formula & symmetry & theory & remark & formation energy [eV/atom] & experiment \\
\hline
TaWS4 & Cm & PET-OMAD-S (machine-learned potential) & doubtful: it includes the strain energy of another functional's geometry & -1.02 & - \\
CuPt & R-3m, #166 & LDA & - & -0.07 & - \\
Ni2GeSi & P21/m, #11 & PBE & - & -0.39 & - \\
orpiment (As2S3) & P21/c, #14 & rev-vdW-DF2 & - & -0.23 & formation enthalpy -88.7 kJ/mol (orpiment, single crystal, 298 K) \\